DFT results

With r2SCAN meta-GGA, we obtain for hexagonal CNb2Si (space group No. 194) (spin-paired calculation) a D_calc of 6.74 g cm⁻³, a cohesive energy of 6.90 eV/atom and a DOS at the Fermi level of 0.301 per eV per atom.

Calculations on orthorhombic CuGePS (space group No. 29) with HSE06 hybrid DFT yield a calculated Eg^dir of 1.56 eV and a calculated band gap in the presence of spin-orbit coupling of 1.27 eV.

With r2SCAN meta-GGA, we obtain for a (10-2)-oriented surface of monoclinic Ba4LiMo2N7 (space group No. 13) (remark: perhaps lowered by a distortion) a γ_surf of 0.83 J m-2.

With r2SCAN meta-GGA, we obtain for Ag16Hg8Ge7RuS32 (space group P1) a D_calc of 5.57 g cm⁻³, an energy relative to competing phases of 32 meV/atom and a cohesive energy of 3.05 eV/atom.

With revTPSS, we obtain for monoclinic BaCu3Si2 (space group No. 12) a D_calc of 6.14 g cm⁻³ and a DOS at the Fermi level of 0.46 per eV per atom.

Calculations on GaVO4 (space group I-4) with an optimally tuned hybrid (PBE-based, with a spin-orbit correction) yield an excess of the minimum direct energy gap over Eg as predicted by the optimally tuned hybrid of 0.26 eV.

Calculations on the (110) surface of MgCd2ZnTe4 (space group I-4) with the study of adsorption in HSE06+D4 (starting from r²SCAN's structures) yield an E_ads of CO (HSE06+D4) of -0.50 eV.

With HSE06 hybrid DFT, we obtain for BiInTe (space group P21/m) a calculated Eg^dir of 0.80 eV and a calculated band gap in the presence of spin-orbit coupling of 0.21 eV.

With r2SCAN meta-GGA, we obtain for rhombohedral Sn4Ti6Zr (space group No. 166) a bulk modulus B0 of 108 GPa.

Calculations on rhombohedral ordered GeTe0.75S0.25 (space group No. 160) with r²SCAN+rVV10 yield a D_calc of 5.62 g cm⁻³, an energy relative to competing phases of 69 meV/atom and a cohesive energy of 3.41 eV/atom.

Calculations on a (10-1)-oriented surface of triclinic LaNi4O12Sb3 (space group No. 1) with r²SCAN+U+rVV10 yield a γ_surf of 1.31 J m-2.

With r2SCAN meta-GGA, we obtain for a (100)-oriented surface of tetragonal B2Ni5Pr (space group No. 123) (remark: on (100), next to Ni) a DFT-r2SCAN reaction barrier for CH4 dissociation starting from the free molecule and clean surface of 0.882 eV, a r2SCAN E_act for CH4_ads dissociation of 1.11 eV, a TS energy for CH4 bond scission calculated with the r2SCAN meta-GGA of 0.88 eV and a DFT-r2SCAN energy of side-by-side CH4 dissociation products of 0.32 eV.

Calculations on the (111) surface of Heusler Ni2NbGa (space group Fm-3m) (no spin) with r2SCAN meta-GGA yield a γ_surf of 2.02 J m-2.

With r2SCAN meta-GGA, we obtain for hexagonal BaCu2Pd3 (space group No. 191) a ΔHf of -0.38 eV/atom.

Calculations on triclinic Al11NO15 (space group No. 1) with r2SCAN meta-GGA yield a volume of 9.2 Å³/atom.

With PBE0, we obtain for Ga15CrSi16O48 (space group Cm) (remark: the magnetic order is undecided) a largest local moment of 2.52 μ_B and a spontaneous magnetization of 0.04 T.

With r2SCAN meta-GGA, we obtain for a (110)-oriented surface of orthorhombic FeMn2Sn3 (space group No. 65) a γ_surf of 1.06 J m-2.

Calculations on a bromine interstitial defect (Br(i)) in anatase O2Ti with the study of a defect (r²SCAN, against HSE06's band edges) yield a formation energy of the defect with the Fermi level at mid-gap, under growth conditions that favour it of 5.21 eV and a ΔEf of the interstitial (EF at mid-gap, μ of the pure element) of 4.13 eV.

With r²SCAN, against HSE06's band edges, we obtain for a silver interstitial defect (Ag(i)) in GaN a trap depth of the deepest defect level, relative to the nearest band edge of 0.43 eV.

With r2SCAN meta-GGA, we obtain for tetragonal BaGe2Mg6 (space group No. 123) a D_calc of 3.30 g cm⁻³, an energy relative to competing phases of 42 meV/atom, a cohesive energy of 2.52 eV/atom and a DOS at the Fermi level of 0.25 per eV per atom.

With r2SCAN meta-GGA, we obtain for a neutral aluminum vacancy (V(Al)) in orthorhombic AlCaPt (space group No. 62) (Al-rich) an E_form of 1.78 eV.

With HSE06 hybrid DFT, we obtain for trigonal BaO2Zn (space group No. 152) a ΔHf of -2.11 eV/atom.

Calculations on a (10-14)-oriented surface of dolomite-type B2O6SnSr with band alignment in G0W0 (on r²SCAN's bands) (remark: about 0.9 eV more on a face of like energy) yield an ionisation energy of the most stable surface (G₀W₀) of 8.77 eV and a G0W0 electron affinity of 1.78 eV.

Calculations on a (211)-oriented surface of cubic IrMoTi2 (space group No. 225) with DFT-LDA yield a γ_surf of 3.10 J m-2.